DFT results

Calculations on ZrHSCl in R3m with r²SCAN+rVV10 yield an electron density of states mass of 4.6 m_e, an effective density of conduction states at 300 K of 2.4e+20 per cm³, a distance to the next conduction band of 0.13 eV, a hole mass of 0.96 m_e, a hole density of states mass of 5.7 m_e and an effective density of valence states at 300 K of 3.4e+20 per cm³.
Calculations on C10H12AgF4N2NbO3 in Cmme with r²SCAN+rVV10 yield an electron mass (along c) of 0.59 m_e and an electron mass (along b) of 9.7 m_e.
With HSE06, we obtain for KBaI3 in Cmcm a theoretical band gap of 4.5 eV.
With r²SCAN shifted to the HSE06 gap, we obtain for Ra3SrSn2O6 in P-3m1 a refractive index at long wavelengths of 2.10, an electronic permittivity of 4.40, a refractive index at 589 nm of 2.22, a birefringence at long wavelengths of 0.066, a birefringence at 589 nm of 0.150 and a Abbe number of 8.6.